hexagonal YSeH [No. 194] / DD-RSH-CAM / calculated smallest direct gap: 2.815 eV
trigonal ordered MgSe$_{0.5}$Te$_{0.5}$ [No. 156] / WC / calculated smallest direct gap: 1.688 eV
rhombohedral ordered Mg$_{0.8}$Zn$_{0.2}$Se [No. 160], -1.5% uniaxial deformation along [1-100] / HISS / calculated smallest direct gap: 3.378 eV
trigonal Zr$_{2}$SnS$_{2}$Se$_{4}$ [No. 156], in the Zr$_{2}$TiS$_{2}$Se$_{4}$ lattice / HSE06+D3(BJ) / calculated smallest direct gap: 1.483 eV
monoclinic C$_{2}$BiO$_{3}$ [No. 12], biaxially strained by -2.4% in the (100) plane, cell otherwise fixed / r²SCAN+D4 / calculated smallest direct gap: 2.688 eV
AuScS2 [R-3m] / DFT-HSE06 / calculated smallest direct gap: 3.120 eV
orthorhombic ordered Sc$_{0.25}$In$_{0.5}$Al$_{0.25}$N [No. 38], pressure: 12 GPa / DFT-HSE06 / calculated smallest direct gap: 2.675 eV
NaLuTe2 [P-3m1] / DFT-HSE06 / calculated smallest direct gap: 2.932 eV
RbNa2P [R-3m], on the lattice of RbNa2As / DFT-HSE06 / calculated smallest direct gap: 0.704 eV
Mg4TaNbN6 [Cm], +0.8% biaxial strain in the (100) plane / DFT-HSE06 / calculated smallest direct gap: 4.017 eV
rhombohedral LaScIn$_{2}$O$_{6}$ [No. 148], +0.8% uniaxial deformation along [11-20] / PBEsol0 / calculated smallest direct gap: 5.111 eV
TlCdFBr2 [P21/m], -1% biaxial strain in the (001) plane / TASK / calculated smallest direct gap: 4.946 eV